Simulation summary

## In8Se (I4/mmm, No. 139)
hybrid DFT (HSE06) results
density of states within about 0.2 eV of the Fermi level: 0.415 states/eV per atom

## CuP4(010) (P21/c, No. 14), film thickness 7.3 Å
WC results
density of states within about 0.2 eV of the Fermi level: 0.328 states/eV per atom

## IrZnIn2(0001) (P63/mmc, No. 194), film thickness 8.6 Å
HSE12 results
density of states within about 0.2 eV of the Fermi level: 0.347 states/eV per atom

## Hf4FeGa(101) (P4/mcc, No. 124), film thickness 8.3 Å
hybrid DFT (HSE06) results
density of states within about 0.2 eV of the Fermi level: 0.806 states/eV per atom

## Ta4Al2CN (P-3m1, No. 164)
r²SCAN+SOC results
density of states within about 0.2 eV of the Fermi level: 0.262 states/eV per atom

## SbP (P-1, No. 2), freestanding sheet, 2 ML
r²SCAN+D3(BJ) results
density of states within about 0.2 eV of the Fermi level: 0.130 states/eV per atom

## TiIrGe (Pnma), (010) surface, 3.9 Å film
hybrid DFT (HSE06) results
density of states within about 0.2 eV of the Fermi level: 0.471 states/eV per atom

## YNi6Ge6(10-11) (P6/mmm, No. 191), film thickness 7.7 Å
hybrid DFT (HSE06) results
density of states within about 0.2 eV of the Fermi level: 0.379 states/eV per atom

## Sc5As4S (I4/m, No. 87)
hybrid DFT (HSE06) results
density of states within about 0.2 eV of the Fermi level: 0.172 states/eV per atom

## CoPt3Ni2(100) (C2/m, No. 12), film thickness 12.9 Å
hybrid DFT (HSE06) results
density of states within about 0.2 eV of the Fermi level: 0.249 states/eV per atom
spin polarisation near the Fermi level: 6.24 %
largest spin moment on one atom: 2.450 μB

## Hf2GaN(11-20) (R3m, No. 160), film thickness 6.3 Å
DFT (r2SCAN) results
density of states within about 0.2 eV of the Fermi level: 0.546 states/eV per atom

## TiRuPtAl(110) (P4mm, No. 99), film thickness 4.4 Å
r²SCAN+D3(BJ) results
density of states within about 0.2 eV of the Fermi level: 0.628 states/eV per atom

## TiPd(110) (P4/mmm, No. 123), film thickness 9.9 Å
hybrid DFT (HSE06) results
density of states within about 0.2 eV of the Fermi level: 1.023 states/eV per atom

## Au3Ag2Sn3(11-20) (P63/mcm, No. 193), film thickness 8.2 Å
hybrid DFT (HSE06) results
remark: doubtful: the cells may differ in a second way, such as a distortion that only some of them made, so their differences needn't come from the stated change
density of states within about 0.2 eV of the Fermi level: 0.278 states/eV per atom

## Zr4NbPd3 (P4/mmm, No. 123)
DFT-PBEsol results
density of states within about 0.2 eV of the Fermi level: 1.116 states/eV per atom

## PdCu4(010) (C2/m, No. 12), film thickness 3.7 Å
hybrid DFT (HSE06) results
density of states within about 0.2 eV of the Fermi level: 0.249 states/eV per atom